Calculated properties

Crystal  Space group  Functional  ⟨d⟩ from the Cd site to its 14 NNs [angstrom]
Cd4Pd6SnPb  C2/m  r2SCAN meta-GGA  3.023